Calculated properties

Task: estimate the r2SCAN meta-GGA result for the (010) surface of Y2Ni (Pnma) (no spin).
Answer: work function 3.07 eV

Q: What does r2SCAN meta-GGA give for ordered Mg0.2Zn0.8Te (P3m1)?
A: The BTE-calculated LTC along the a axis at 300 K using r2SCAN is 11.75 W/m-K, the b-axis lattice thermal conductivity at 300 K from the Boltzmann transport equation with r2SCAN is 11.75 W/m-K, the phonon thermal conductivity along the c axis at 300 K from r2SCAN Boltzmann transport calculations is 7.65 W/m-K, the r2SCAN BTE mean free path Λ_50 at 50% thermal conductivity accumulation at 300 K is 247.4 nm, the Tr(κ_L)/3 of the isotopically pure material at 300 K (BTE, r2SCAN functional) is 10.77 W/m-K and the r2SCAN BTE 4ph share of heat-carrying phonon scattering at T = 300 K is 17.1 %.

Q: What does r2SCAN meta-GGA give for Rb2VF4 (I4/mmm)?
A: The bulk modulus is 49 GPa.

Task: estimate the r2SCAN meta-GGA result for the MgZr5Ru6(11-22) surface (P-3m1).
Answer: surface energy 2.52 J/m^2

Q: What does r2SCAN meta-GGA give for Hf6NiSb2 (P-62m)?
A: The bulk modulus is 133 GPa.

Task: estimate the rev-vdW-DF2 result for BiPd2Te2 (P63/mmc).
Answer: calculated band-gap energy 0.00 eV

Task: estimate the r2SCAN meta-GGA result for FeCoSi (C2/m).
Answer: E_form -0.31 eV/atom

Q: What does r2SCAN meta-GGA give for Mn5Fe5Si6 (Amm2)?
A: The E_form is -0.34 eV/atom.